First-principles data

With rev-vdW-DF2, we obtain for Ga substituting for In in MgPd3In3 (space group R-3m) (1 in 12) (remark: doubtful: it includes the strain energy of another functional's geometry) an energy of substitution of -0.04 eV.

With HSE06, we obtain for the S_C defect (site 2 of 2) in Hf8C3N2 (space group C2/m) (1 in 6) (remark: doubtful: it includes the strain energy of another functional's geometry) an energy of substitution of 0.79 eV.

With optB88-vdW, we obtain for the Nb_V defect in Co3V (space group Pm-3m) (1 in 8) (remark: doubtful: it includes the strain energy of another functional's geometry) an energy of substitution of 0.15 eV.

Calculations on the As_Te defect in NbTeBr3 (space group P2/c) (1 in 8) with r2SCAN+D3(BJ) yield an energy of substitution of 0.66 eV.

With HSE06, we obtain for the Ge_Ga defect in GaIn3P4 (space group P-4m2) (1 in 4) (remark: doubtful: it includes the strain energy of another functional's geometry) an energy of substitution of 1.70 eV.

Calculations on the As_N defect (next to 3 Hf and 3 Sc) in Hf3Sc5N8 (space group R-3m) (1 in 16) with PBEsol yield an energy of substitution of 5.20 eV.

Calculations on W substituting for Mo in TaMoSi2C4 (space group P3m1) (1 in 4) with HSE06 yield an energy of substitution of -0.15 eV.

With HSE06, we obtain for Y substituting for Sr in Sr3Pt (space group P312) (1 in 18) an energy of substitution of 0.21 eV.

Calculations on the Au_Co defect (12-fold site) in Co7Ti4Ge3Si3 (space group R3m) (1 in 14) with PET-OMat-S (machine-learned potential) yield an energy of substitution of 1.40 eV.

Calculations on the Al_Ge defect (site 12 of 12) in SnGe12Si3 (space group Pm) (1 in 24) with AM05 (remark: doubtful: it includes the strain energy of another functional's geometry) yield an energy of substitution of 0.54 eV.

Calculations on the Sb_P defect (site 6 of 7) in Al3In5P7As (space group R3m) (1 in 28) with r2SCAN yield an energy of substitution of 0.95 eV.

With PET-OMat-S+D3(BJ) (machine-learned potential), we obtain for Al substituting for As in Sb2AsS2 (space group C2/m) (1 in 6) an energy of substitution of 0.52 eV.

With HSE06, we obtain for Cd substituting for In (6-fold site) in MgIn2O4 (space group Imma) (1 in 8) (remark: doubtful: it includes the strain energy of another functional's geometry) an energy of substitution of 3.77 eV.

With r2SCAN, we obtain for the Nb_Cu defect in CuBC4N4 (space group P-43m) (1 in 4) (remark: doubtful: two programs disagree under PBEsol) an energy of substitution of 1.22 eV.

With TM, we obtain for the Ti_Ta defect in RuTaK2O6 (space group Fm-3m) (1 in 4) (remark: not the ground state; doubtful: it includes the strain energy of another functional's geometry) an energy of substitution of 0.99 eV.

With PBEsol, we obtain for the Cr_Mn defect in CoMnO4 (space group Imma) (1 in 4) an energy of substitution of -0.31 eV.

With r2SCAN, we obtain for Cd substituting for Sc in MgY2ScC (space group P4/mmm) (1 in 6) an energy of substitution of 1.03 eV.

Calculations on Ca substituting for Pb (site 2 of 2) in Pb3O4 (space group Pbam) (1 in 12) with r2SCAN yield an energy of substitution of -3.59 eV.

Calculations on B substituting for C in Zr4SiC2 (space group Cmcm) (1 in 8) with PET-OMat-S (machine-learned potential) yield an energy of substitution of 0.93 eV.

With HSE06, we obtain for the Sb_Cd defect in Zn2CdMg2O5 (space group I-4m2) (1 in 5) (remark: doubtful: it includes the strain energy of another functional's geometry) an energy of substitution of 2.23 eV.

With r2SCAN, we obtain for Cu substituting for Ni (6-fold site) in Ni2AgAl3 (space group P3m1) (1 in 8) an energy of substitution of 0.67 eV.

With PET-OMAD-S (machine-learned potential), we obtain for Au substituting for Zn in wurtzite ZnTe (space group P63mc) (1 in 18) an energy of substitution of 1.24 eV.

Calculations on the Ge_N defect (6-fold site) in wurtsalt ZrZnN2 (1 in 18) with r2SCAN yield an energy of substitution of 4.17 eV.

Calculations on the Au_Li defect in Ta4SrLi3O12 (space group Im-3) (1 in 6) with r2SCAN-L (remark: doubtful: it includes the strain energy of another functional's geometry) yield an energy of substitution of 5.15 eV.

Calculations on the Li_Mg defect (4-fold site) in Nb6Mg3O11 (space group P-3m1) (1 in 9) with MACE-MPA-0 (machine-learned potential) yield an energy of substitution of 0.55 eV.

With PBEsol, we obtain for the Cd_Al defect in AlPtHfLi (space group F-43m) (1 in 8) an energy of substitution of 1.50 eV.

With HSE06+D3(BJ), we obtain for the Zr_Sn defect in SnHf2SSe5 (space group P3m1) (1 in 4) (remark: doubtful: it includes the strain energy of another functional's geometry) an energy of substitution of -2.67 eV.

Calculations on the P_Se defect in Al2MgSe4 (space group I-42m) (1 in 20) with r2SCAN+D4 (remark: doubtful: it includes the strain energy of another functional's geometry) yield an energy of substitution of 2.06 eV.

Calculations on the Li_Pd defect (next to 3 La and 6 Zn) in Zn4Pd4La3 (space group C2/m) (1 in 12) with PBEsol yield an energy of substitution of 1.45 eV.

Calculations on the As_Si defect (site 2 of 2) in Pt4Ti4GeSi3 (space group I-42m) (1 in 6) with MACE-MPA-0 (machine-learned potential) yield an energy of substitution of 0.67 eV.

Calculations on the Ba_K defect (10-fold site) in PdK3H5 (space group P4/mbm) (1 in 12) with MACE-MPA-0 (machine-learned potential) yield an energy of substitution of -0.84 eV.

With PET-OMat-S+D3(BJ) (machine-learned potential), we obtain for the Sb_S defect (site 3 of 3) in HfS3 (space group P2_1/m) (1 in 24) an energy of substitution of 3.77 eV.